{"compound": "amorphous InGaZnO4 of low density (5.24 g/cm³)", "system": "O atom (bonded to 2 In and 1 Zn at 1.92 to 2.13 Å), defect-free, quenched sample 4", "method": "r2SCAN", "remark": "such values missed their lab check; a learned potential made the glass", "oxygen-17 quadrupolar coupling C_Q [MHz]": 6.19, "asymmetry parameter η of the electric field gradient tensor": 0.15}